DFT results

Crystal & System & Functional & Remark & Result \\
\hline
rutile TiO2 with 2 La for Ti and 1 O vacancy in 8 formula units & lowest arrangement found, (110) film at -2% biaxial strain, space group P1, the ideal rutile cell's axes a ≤ b, single domain at 0 K and fixed strain & LDA & the same calculation in r2SCAN+rVV10 missed its lab check; the rutile cell is probably only metastable; the rutile cell is partly reconstructed; for one orientation of the dopants; undoped rutile TiO2 comes out much too soft & secant permittivity along the film normal between ±1 MV/cm 13.4; polarisation response to a 1 MV/cm field normal to the film, in the less polarisable sense 1.09 μC cm⁻²; stored energy density U (E = 1 MV/cm, out of plane, stiffer polarity) 0.54 J/cm³ \\
anatase TiO2 with 2 Ga for Ti and 1 Mo for Ti in 8 formula units & lowest arrangement found, stress-free, space group Cm, the ideal anatase cell's axes a ≤ b, single domain at 0 K and fixed strain & LDA & the same calculation in r2SCAN+rVV10 missed its lab check & ΔD/(ε$_{0}$ ΔE) along b between E = ±1 MV/cm 36.8; P$_{ind}$ along b (E = 1 MV/cm, stiffer sense) 3.15 μC cm⁻²; energy storage density at 1 MV/cm along b, in the stiffer direction 1.57 J/cm³; induced dipole moment per unit volume at 1 MV/cm along the dielectrically softer sense of b 3.19 μC cm⁻²; ESD at 1 MV/cm along b (softer bias polarity) 1.59 J/cm³ \\